[TASK] interstitial oxygen near the interface between GeO₂ and Ge(001), 1.2 Å into Ge, measured from interface 1, 2 Ge bonds (q = 0), 2 Ge bonds (q = -2) (remark: one site in one model; its rebonding leaves an atom further out short of a bond; not converged with the cell's size; its depth differs with its charge; the same calculation in HSE06 missed its lab check): effective electron correlation energy, U_eff, of the defect in charge state -1 = -1.30 eV
[r2SCAN] zinc-blende indium phosphide (F-43m, #216), (V(P) + C(P)) complex, charge +2, Cs symmetry, local vibrational mode: the 3rd highest of 3, mainly a stretch of In-C: KE(defect C)/KE(mode) = 0.94, normalized kinetic energy distribution (KED) weight in the mode for a neighboring In atom 2.27 Å away from the defect's C = 0.03, angular deviation from ⟨111⟩ of the motion of the carbon atom in the defect = 12 °